Calculated properties

Calculations on TiAlCo<sub>4</sub> (space group No. 216) with MACE-MPA-0 (machine-learned potential) yield a ΔH<sub>f</sub> of -0.31 eV atom⁻¹.